First-principles data

At the DD-PBE0 on HSE06 geometries level, Ir_i in sapphire (Al2O3) (charge 0, spin 1/2, about C1 symmetry, nucleus: Al with 6 O at 1.85 to 1.97 Å, 4.11 Å from the atom with the most spin) (remark: this charge is never the stable one) shows a quadrupole coupling constant C_Q(²⁷Al) of 1.94 MHz and a spin-up minus spin-down electron count in the atom's Voronoi cell of 0.006 electrons.

According to r2SCAN on HSE06 geometries, the (Hf_Al + V_N) complex in wurtzite AlN in P63mc (charge -1, spin 1/2, about C1 symmetry, nucleus: Al with 3 N at 1.92 to 1.95 Å, 2.76 Å from the atom with the most spin) has a quadrupole coupling constant C_Q(²⁷Al) of -8.51 MHz and a spin-up minus spin-down electron count in the atom's Voronoi cell of 0.048 electrons.